At the r²SCAN+U ΔSCF level, SrAlSiN3 (Pmc21) shows a Stokes shift of Ce³⁺ of 0.42 eV.

At the r²SCAN level, NbFe3Ni12 (P4/mmm) shows a density of 8.97 g/cm³, an energy above competing phases of 23 meV/atom, a cohesive energy of 4.91 eV/atom and a states at Fermi level of 0.56 per eV per atom.

According to the study of a defect in HSE06 (with r²SCAN's lattice and size correction), a Ne substitutional on Li in ilmenite-type lithium niobate has a defect's donor level by HSE06, below the conduction-band bottom of 4.10 eV, a defect's acceptor level by HSE06, above the valence-band top of 1.52 eV and a defect's deepest level by HSE06, from the nearer band edge of 1.52 eV.

At the r²SCAN level, the (110) surface plane of orthorhombic Mg₂Rh₃Si (Cmmm, #65) shows a surface energy of 2.0 J/m2.

According to r²SCAN+rVV10, rhombohedral Cs₃Ag₃Bi₂ (R-3m, #166) has a formation energy of -0.3 eV/atom.

According to r²SCAN+rVV10, Al2CS (I-42d) has a density of 2.69 g/cm³, an energy above competing phases of -24 meV/atom and a cohesive energy of 5.29 eV/atom.

At the r²SCAN level, cubic Ti₃AgN (Pm-3m, #221) shows a formation energy of -0.9 eV/atom.

According to r²SCAN, hexagonal ZnHf₃N₂ (P6₃/mmc, #194) has a density of 12.31 g/cm³, an energy above competing phases of 103 meV/atom, a cohesive energy of 6.37 eV/atom and a states at Fermi level of 0.53 per eV per atom.

According to the study of a defect (r²SCAN, against HSE06's band edges), Co on Cu's site in Cu2HgGeTeS3 (Cm) has a defect's formation energy in mid-gap, under the growth that favours it of 0.47 eV.

At the RPBE level, the (101) surface of RhSb (Pnma) shows an adsorption energy of CO by RPBE of -1.09 eV.

According to r²SCAN+rVV10, orthorhombic Mg₂TeO₅ (Cmcm, #63) has a density of 4.40 g/cm³, an energy above competing phases of 56 meV/atom and a cohesive energy of 4.68 eV/atom.

At the r²SCAN level, Y4Rh9Si5 (R-3m) shows a density of 8.06 g/cm³, an energy above competing phases of 27 meV/atom, a cohesive energy of 6.01 eV/atom and a states at Fermi level of 0.43 per eV per atom.

At the r²SCAN+rVV10 level, orthorhombic Sc₅Ge₂Te₂ (Cmce, #64) shows a density of 5.32 g/cm³, an energy above competing phases of 25 meV/atom, a cohesive energy of 4.92 eV/atom and a states at Fermi level of 0.70 per eV per atom.

At the band alignment (HSE06, as a correction to r²SCAN+rVV10) level, the (11-1) surface plane of monoclinic scandium dioxide (C2/m, #12) (remark: about 0.6 eV more on a face of like energy) shows a barrier for holes from InP by HSE06 at the most stable face of 1.56 eV.

According to r²SCAN, monoclinic dicalcium ruthenate (P2₁/c, #14) has a density of 4.63 g/cm³, an energy above competing phases of 24 meV/atom, a cohesive energy of 5.50 eV/atom and a states at Fermi level of 0.26 per eV per atom.

According to r²SCAN+rVV10, tetragonal PtSe (P4₂/m, #84) has a density of 11.61 g/cm³ and a cohesive energy of 4.77 eV/atom.